DFT results

At the optB86b-vdW level, orthorhombic tellurium in Fmmm shows a calculated band gap of 0.00 eV. Experiment gives Te (P3121) a band gap of 0.33 eV (298 K).
According to BEEF-vdW, tetragonal Au2Ta in I4/mmm (same cell size and shape as HfAu2) has a calculated band gap of 0.00 eV.
According to PET-MAD-S 1.6+D3(BJ) (machine-learned potential), cubic AuYBa2O6 in Fm-3m has a shear modulus (Hill average) of 76.55 GPa, a Young's modulus (Hill average) of 193.2 GPa, an elastic constant C11 of 292.8 GPa, an elastic constant C12 of 56.62 GPa, an elastic constant C44 of 56.87 GPa and a Poisson's ratio (Hill average) of 0.262.
At the r2SCAN level, cubic Ni5Sc in F-43m (remark: without LO-TO splitting) shows a top optical phonon of 403 cm⁻¹.
At the r2SCAN level, tetragonal NaKO in P4/nmm shows a volume of 16.2 Å³ per atom.
At the PBEsol level, tetragonal PdRuSc2 in P4/mmm (same cell size and shape as Sc2RuNi) shows a density of states within about 0.2 eV of the Fermi level of 0.312 states/eV per atom, a Drude plasma energy (mean over directions) of 4.318 eV, a Drude plasma energy (in the basal plane) of 3.894 eV, a Drude plasma energy (along c) of 5.061 eV, a resistivity times mean free path, ρλ (mean over directions) of 18.06 10⁻¹⁶ Ω m² and a resistivity times mean free path, ρλ (in the basal plane) of 20.97 10⁻¹⁶ Ω m².
According to DD-PBE0, tetragonal Sn3GeO8 in P-4m2 (biaxially strained by +2% in the (110) plane, cell otherwise fixed) has a calculated band gap of 3.19 eV.
According to r2SCAN, orthorhombic Zn2LiNaCs2Se4 in C222 has a volume of 27.3 Å³ per atom.
According to HSE06, trigonal VTi2 in P-3m1 has a density of states within about 0.2 eV of the Fermi level of 1.335 states/eV per atom and a mean Fermi velocity of 2.590 10⁵ m/s.
According to r2SCAN, orthorhombic Co4WTa in Cmmm (remark: doubtful: it relaxed to a cell whose proportions differ from the given one's by over 8%) has a volume of 12.9 Å³ per atom.
According to r2SCAN, orthorhombic AgCu3Cs4 in Pmm2 (biaxially strained by -1% in the (001) plane) has a lattice constant a of 4.684 Å, a lattice constant b of 5.373 Å, a lattice constant c of 12.59 Å, a density of 4.349 g/cm³, a mean distance to the nearest neighbour of 2.985 Å and a shortest distance from Cs to its first shell of neighbours of 3.413 Å.
At the TPSS level, tetragonal Al2RhFe in P4/mmm shows a density of states within about 0.2 eV of the Fermi level of 0.655 states/eV per atom, a mean Fermi velocity of 3.295 10⁵ m/s, a spin polarisation near the Fermi level of -53.12 % and a largest spin moment on one atom of 0.351 μB.